Computed values

the short-circuited CoSi2(111)/wz-Al0.75Y0.25N(0001)/CoSi2(111) heterostructure with each electrode terminated by its Si plane (8 cation planes thick, ordered alloy with zigzag chains of the rarer cation, fluorite-type CoSi2 strained to fit the film, abrupt single-domain model) was studied in r2SCAN+rVV10 (remark: not checked against measurements; an electrode reconstructed), where its normalized out-of-plane polarization P/P_bulk in the middle of the film equals 101 %.
a polar Pca2_1 Hf0.5Zr0.5O2(001) slab between the Ta faces of two TaN(111) electrodes shorted together (4 cation layers, ordered alloy, rock-salt TaN strained to match the film, abrupt interfaces, single domain, polarization referenced to cubic fluorite) was studied in r2SCAN+rVV10 (remark: not checked against measurements; rough, as the film has no bulk-like middle; an electrode reconstructed), where its normalized out-of-plane polarization P/P_bulk in the middle of the film equals 126 %.
Within r2SCAN+rVV10, a short-circuited SrRuO3/PbTiO3/SrRuO3 (001) capacitor with a tetragonal P4mm film and RuO2-terminated electrodes (17 cation planes thick, ending in PbO, cubic perovskite SrRuO3 strained to fit the film, abrupt single-domain model, with Ba in place of all the outermost cations at its top interface, polarized away from the top interface) (remark: not checked against measurements; a band edge is near the Fermi level in r2SCAN+rVV10, so carriers may spill into the film) is found to have a normalized out-of-plane polarization P/P_bulk in the middle of the film of 65 %.
a shorted capacitor of tetragonal (P4mm) PbTiO3 (001) between Ir-ended IrAl(001) electrodes (17 cation planes thick, ending in PbO, CsCl-type IrAl strained to fit the film, abrupt single-domain model) was studied in r2SCAN+rVV10 (remark: not checked against measurements; the electrode is strained by up to 8.3%), where its normalized out-of-plane polarization P/P_bulk in the middle of the film equals 100 %.
Within r2SCAN+rVV10, a short-circuited SrRuO3/BaTiO3/SrRuO3 (001) capacitor with a tetragonal P4mm film and RuO2-terminated electrodes (tFE = 17 cation layers, BaO-terminated, cubic perovskite SrRuO3 strained to the FE lattice, sharp interfaces, single domain) (remark: not checked against measurements) is found to have a normalized out-of-plane polarization P/P_bulk in the middle of the film of 62 %.
Within r2SCAN+rVV10, a shorted capacitor of wurtzite Al0.67Sc0.33N (0001) on Pt(111) and under Ti-ended TiN(111) (8 cation planes thick, ordered alloy with zigzag chains of the rarer cation, fcc Pt and rock-salt TiN strained to fit the film, abrupt single-domain model, polarized away from the top interface) (remark: not checked against measurements; the top electrode is strained by up to 5.6%) is found to have a normalized out-of-plane polarization P/P_bulk in the middle of the film of 107 %.
Within r2SCAN+rVV10, the short-circuited TiN(111)/wz-GaN(0001)/TiN(111) heterostructure with each electrode terminated by its Ti plane (single-domain slab with 8 cation planes, TiN in the NaCl structure strained to fit it, atomically abrupt interfaces) (remark: not checked against measurements; the electrode is strained by up to 6.6%; carriers spilled into the film in r2SCAN+rVV10, so barriers and fields reflect a pinned band edge, not the interface) is found to have a normalized out-of-plane polarization P/P_bulk in the middle of the film of 101 %.
Within r2SCAN+rVV10, a shorted MIM capacitor with a wurtzite AlN(0001) layer and SrRuO3(001) electrodes (SrO termination) (8 cation layers in the film, cubic perovskite-type SrRuO3 strained to the film's in-plane lattice, sharp-interface monodomain model) (remark: not checked against measurements; an electrode reconstructed; carriers spilled into the film in r2SCAN+rVV10, so barriers and fields reflect a pinned band edge, not the interface) is found to have a normalized out-of-plane polarization P/P_bulk in the middle of the film of 86 %.
Within r2SCAN+rVV10, a polar Pca2_1 Hf0.5Zr0.5O2(001) slab between the Ti faces of two TiN(111) electrodes shorted together (10 cation layers, ordered alloy, rock-salt TiN strained to match the film, abrupt interfaces, single domain, polarization referenced to cubic fluorite) (remark: not checked against measurements; the film became distorted at an interface) is found to have a normalized out-of-plane polarization P/P_bulk in the middle of the film of 93 %.
a shorted capacitor of wurtzite GaN (0001) between Cu(111) electrodes (8 cation planes thick, fcc Cu strained to fit the film, abrupt single-domain model) was studied in r2SCAN+rVV10 (remark: not checked against measurements), where its normalized out-of-plane polarization P/P_bulk in the middle of the film equals 100 %.
the short-circuited VN(111)/wz-Al0.67Sc0.33N(0001)/VN(111) heterostructure with each electrode terminated by its N plane (8 cation planes in the film, cation-ordered with zigzag chains of the minority species, lattice mismatch taken up by straining the rock-salt VN, sharp-interface monodomain model) was studied in r2SCAN+rVV10 (remark: not checked against measurements; an electrode reconstructed), where its normalized out-of-plane polarization P/P_bulk in the middle of the film equals 98 %.
an orthorhombic (Pca2_1) Hf0.5Zr0.5O2(001) ferroelectric capacitor with Mo(110) electrodes at zero bias (8 cation layers thick, ordered alloy, bcc Mo strained to match the film, abrupt interfaces, single domain, polarization relative to cubic fluorite, 1/6 extra O per outermost cation at the top interface, P pointing away from that interface) was studied in r2SCAN+rVV10 (remark: not checked against measurements), where its normalized out-of-plane polarization P/P_bulk in the middle of the film equals 102 %.
a shorted capacitor of polar (Pca21) HfO2 (001) between RuAl(110) electrodes (8 cation planes thick, CsCl-type RuAl strained to fit the film, abrupt single-domain model, polarization counted from cubic fluorite) was studied in r2SCAN+rVV10 (remark: not checked against measurements), where its normalized out-of-plane polarization P/P_bulk in the middle of the film equals 109 %.
a polar o-phase (Pca21) Hf0.5Zr0.5O2 (111) layer between two grounded V-terminated VN (111) contacts (6 cation layers, ordered alloy, rock-salt VN strained to match the film, abrupt interfaces, single domain, polarization referenced to cubic fluorite) was studied in r2SCAN+rVV10 (remark: not checked against measurements; the electrode is strained by up to 6.9%; an electrode reconstructed), where its normalized out-of-plane polarization P/P_bulk in the middle of the film equals 101 %.
a shorted MFM stack of RuAl(110)/o-Hf0.5Zr0.5O2(001) (Pca21)/RuAl(110) (4 cation layers thick, ordered alloy, CsCl-type RuAl strained to match the film, abrupt interfaces, single domain, polarization relative to cubic fluorite) was studied in r2SCAN+rVV10 (remark: not checked against measurements; rough, as the film has no bulk-like middle), where its normalized out-of-plane polarization P/P_bulk in the middle of the film equals 102 %.
a wurtzite Al0.67Sc0.33N(0001) film sandwiched between two Pt(111) electrodes under short-circuit boundary conditions (8 cation planes thick, ordered alloy with zigzag chains of the rarer cation, fcc Pt strained to fit the film, single domain, with 1 N added for each outermost cation at its top interface, polarized away from the top interface) was studied in r2SCAN+rVV10 (remark: not checked against measurements; an interface reacted), where its normalized out-of-plane polarization P/P_bulk in the middle of the film equals 99 %.
Within r2SCAN+rVV10, a short-circuited SrMoO3/PbTiO3/SrMoO3 (001) capacitor with a tetragonal P4mm film and SrO-terminated electrodes (tFE = 17 cation layers, TiO2-terminated, cubic perovskite SrMoO3 strained to the FE lattice, sharp interfaces, single domain) (remark: not checked against measurements; carriers spilled into the film in r2SCAN+rVV10, so barriers and fields reflect a pinned band edge, not the interface) is found to have a normalized out-of-plane polarization P/P_bulk in the middle of the film of 73 %.
a short-circuited SrNbO3/PbZr0.5Ti0.5O3/SrNbO3 (001) capacitor with a tetragonal P4mm film and SrO-terminated electrodes (17 cation planes thick, ending in (Zr,Ti)O2, ordered alloy, cubic perovskite SrNbO3 strained to fit the film, abrupt single-domain model) was studied in r2SCAN+rVV10 (remark: not checked against measurements; carriers spilled into the film in r2SCAN+rVV10, so barriers and fields reflect a pinned band edge, not the interface), where its normalized out-of-plane polarization P/P_bulk in the middle of the film equals 91 %.
Within r2SCAN+rVV10, a short-circuited MIM structure (insulator: wurtzite AlN(0001), electrodes: MoSi2(110)) (8 cation planes thick, tetragonal MoSi2 strained to fit the film, abrupt single-domain model) (remark: not checked against measurements; an electrode reconstructed) is found to have a normalized out-of-plane polarization P/P_bulk in the middle of the film of 100 %.
a shorted capacitor of wurtzite Al0.67Sc0.33N (0001) between Zr-ended ZrB2(0001) electrodes (8 cation planes thick, ordered alloy with zigzag chains of the rarer cation, AlB2-type ZrB2 strained to fit the film, abrupt single-domain model) was studied in r2SCAN+rVV10 (remark: not checked against measurements; carriers spilled into the film in r2SCAN+rVV10, so barriers and fields reflect a pinned band edge, not the interface), where its normalized out-of-plane polarization P/P_bulk in the middle of the film equals 108 %.
the short-circuited NbN(111)/wz-AlN(0001)/NbN(111) heterostructure with each electrode terminated by its N plane (single-domain slab with 8 cation planes, NbN in the NaCl structure strained to fit it, atomically abrupt interfaces) was studied in r2SCAN+rVV10 (remark: not checked against measurements; an electrode reconstructed), where its normalized out-of-plane polarization P/P_bulk in the middle of the film equals 98 %.
Within r2SCAN+rVV10, a short-circuited capacitor of tetragonal P4mm PbTiO3(001) with Ru-terminated RuAl(001) electrodes (17 cation layers, TiO2-terminated, CsCl-type RuAl strained to match the film, abrupt interfaces, single domain) (remark: not checked against measurements; the electrode is strained by up to 8.0%; carriers spilled into the film in r2SCAN+rVV10, so barriers and fields reflect a pinned band edge, not the interface) is found to have a normalized out-of-plane polarization P/P_bulk in the middle of the film of 85 %.
a wurtzite Al0.67Sc0.33N(0001) film sandwiched between two Al(111) electrodes under short-circuit boundary conditions (8 cation planes thick, ordered alloy with zigzag chains of the rarer cation, fcc Al strained to fit the film, abrupt single-domain model, with 1 N removed and 1 O added for each outermost cation at its top interface, polarized away from the top interface) was studied in r2SCAN+rVV10 (remark: not checked against measurements), where its normalized out-of-plane polarization P/P_bulk in the middle of the film equals 103 %.
Within r2SCAN+rVV10, a shorted capacitor of wurtzite Al0.67Sc0.33N (0001) on Ti-ended TiN(111) and under Al(111) (8 cation planes thick, ordered alloy with zigzag chains of the rarer cation, rock-salt TiN and fcc Al strained to fit the film, abrupt single-domain model, polarized toward the top interface) (remark: not checked against measurements; the bottom electrode is strained by up to 5.6%) is found to have a normalized out-of-plane polarization P/P_bulk in the middle of the film of 102 %.